First-principles data

Task: estimate the GGA-PBEsol result for Ni10HgAu in C2/m.
Answer: mixing energy relative to Ni₅Au and Ni₅Hg in the Cmmm structure 0.450 meV per atom, Poisson's ratio (Voigt–Reuss–Hill average) 0.330, polycrystalline longitudinal sound velocity 5.163 km s⁻¹, transverse elastic wave velocity in the polycrystal 2.603 km s⁻¹ and Debye characteristic temperature from elastic data 383.1 K